Simulation summary

Within MACE-MPA-0 (machine-learned potential), BaCa2P2 in Cmc2_1, orthorhombic is found to have a min. optical phonon freq. at Γ (imag. as negative) of 54.42 1/cm.
Within r2SCAN, Cs4CdAsP in R3m, rhombohedral is found to have a min. optical phonon freq. at Γ (imag. as negative) of 27.55 1/cm.
Ga2PSb in P3m1, trigonal was studied in PBE, where its min. optical phonon freq. at Γ (imag. as negative) equals 49.13 1/cm.
Within PBEsol, GaAlP2 in R3m (+4.5% biaxial strain in the (0001) plane, other dimensions held) is found to have a min. optical phonon freq. at Γ (imag. as negative) of 95.71 1/cm.
Within Stillinger-Weber (force field), CdZnSe2 in P3m1, trigonal (in the CdZnS2 lattice) is found to have a min. optical phonon freq. at Γ (imag. as negative) of 93.26 1/cm.
TlGaSeTe in P-6m2, hexagonal was studied in PBE+D3(BJ), where its min. optical phonon freq. at Γ (imag. as negative) equals 16.17 1/cm.
Within PBE+D4, In4P2AsSb in P-4m2, tetragonal (at p = 4 GPa) is found to have a min. optical phonon freq. at Γ (imag. as negative) of 39.39 1/cm.
Within PET-MAD-S 1.6 (machine-learned potential), zinc germanium dinitride in R3m, rhombohedral ((0001) in-plane biaxial strain of -0.8%) is found to have a min. optical phonon freq. at Γ (imag. as negative) of 131.7 1/cm.
Within GFN1-xTB (tight binding), SnSi4Ge5 in Cm, monoclinic is found to have a min. optical phonon freq. at Γ (imag. as negative) of 45.52 1/cm.
Within SevenNet-0+D3(BJ) (machine-learned potential), Sr2HfSnO6 in I4/m (+1% uniaxial strain along [110]) is found to have a min. optical phonon freq. at Γ (imag. as negative) of -91.74 1/cm.
Within LDA, GeSi2 in P3m1, trigonal is found to have a min. optical phonon freq. at Γ (imag. as negative) of 76.19 1/cm.
In the lab, SrTiO3 (Pm-3m) shows an electronic permittivity of 6.1 (refractive index squared) and a refractive index of 2.49 (average index, visible). In the lab, SrTiO3 (phase not stated) shows a size of the birefringence of 0.001 (single crystal, 99% 18O-substituted, ferroelectric, approximate low-temperature maximum, zero field, rotating analyzer). cubic perovskite strontium titanium trioxide was studied in PBE, where its min. optical phonon freq. at Γ (imag. as negative) equals -135.0 1/cm, its ⟨ε_∞⟩ equals 6.355, its isotropically averaged refractive index n(λ → ∞) equals 2.521 and its birefringence Δn (n_e − n_o) equals 0.000.
Within LDA, lithium lead triiodide in Pm-3m, cubic is found to have a min. optical phonon freq. at Γ (imag. as negative) of -150.2 1/cm.
LaLuSc2O6 in I-42m was studied in MACE-MPA-0 (machine-learned potential), where its min. optical phonon freq. at Γ (imag. as negative) equals -217.2 1/cm.
Within r2SCAN, Sc4InAlN6 in C2/m is found to have a min. optical phonon freq. at Γ (imag. as negative) of 135.3 1/cm, a ⟨ε_∞⟩ of 8.137 and an isotropically averaged refractive index n(λ → ∞) of 2.853.
Ba2SnO4 in I4/mmm was studied in PBE, where its min. optical phonon freq. at Γ (imag. as negative) equals 84.19 1/cm, its ⟨ε_∞⟩ equals 4.356, its isotropically averaged refractive index n(λ → ∞) equals 2.087 and its birefringence Δn (n_e − n_o) equals 0.024.
Within PBE, GeTeO4 in Cmmm is found to have a min. optical phonon freq. at Γ (imag. as negative) of -88.44 1/cm.
A 2D form of Si3H (in-plane strain: -2%, biaxial) was studied in LDA, where its min. optical phonon freq. at Γ (imag. as negative) equals 66.88 1/cm.
L10 PtNi (at p = 16 GPa) was studied in SevenNet-0 (machine-learned potential), where its min. optical phonon freq. at Γ (imag. as negative) equals 153.4 1/cm.
Sn3MgO4 in Amm2, orthorhombic ((001) in-plane biaxial strain of -0.8%) was studied in PBE+D3(BJ), where its min. optical phonon freq. at Γ (imag. as negative) equals 77.33 1/cm and its ⟨ε_∞⟩ equals 6.533.
Within PET-OMAD-S (machine-learned potential), BaCaPI in Pmm2, orthorhombic is found to have a min. optical phonon freq. at Γ (imag. as negative) of 19.64 1/cm.
CdHgZn2S4 in P3m1, trigonal ((10-10) in-plane biaxial strain of +1%) was studied in Stillinger-Weber (force field), where its min. optical phonon freq. at Γ (imag. as negative) equals 39.06 1/cm.
As measured, unstrained AlN (P63mc) has an electronic permittivity of 4.6. aluminium nitride ((10-10) in-plane biaxial strain of +1.6%, no out-of-plane cell relaxation) was studied in LDA, where its min. optical phonon freq. at Γ (imag. as negative) equals 238.5 1/cm and its ⟨ε_∞⟩ equals 4.478.
Within MACE-MPA-0 (machine-learned potential), Pt3Cd3Ga2 in Pmm2, orthorhombic is found to have a min. optical phonon freq. at Γ (imag. as negative) of 42.36 1/cm.
CuAu-ordered InGaP2 was studied in MACE-MPA-0 (machine-learned potential), where its min. optical phonon freq. at Γ (imag. as negative) equals 80.46 1/cm.
Within SevenNet-l3i5 (machine-learned potential), Li2VNbO6 in P4/m, tetragonal is found to have a min. optical phonon freq. at Γ (imag. as negative) of -424.4 1/cm.
cubic boron monophosphide (uniaxial strain ∥ [111]: -1.5%) was studied in PBE, where its min. optical phonon freq. at Γ (imag. as negative) equals 803.4 1/cm.
CdCuO2 in R3m, rhombohedral was studied in SevenNet-l3i5 (machine-learned potential), where its min. optical phonon freq. at Γ (imag. as negative) equals 58.16 1/cm.
InGaS2 in P-6m2, hexagonal (in the InGaSe2 lattice) was studied in MACE-MPA-0+D3(BJ) (machine-learned potential), where its min. optical phonon freq. at Γ (imag. as negative) equals 14.35 1/cm.
InAlN2 in P3m1 (at 3 GPa) was studied in PBE, where its min. optical phonon freq. at Γ (imag. as negative) equals 142.3 1/cm.
Within LDA, GaS in R-3m (+1.2% biaxial strain in the (0001) plane) is found to have a min. optical phonon freq. at Γ (imag. as negative) of 72.99 1/cm.
Within PBE, CdZnO2 in P3m1, trigonal ((0001) in-plane biaxial strain of +2.4%, no out-of-plane cell relaxation) is found to have a min. optical phonon freq. at Γ (imag. as negative) of 78.60 1/cm.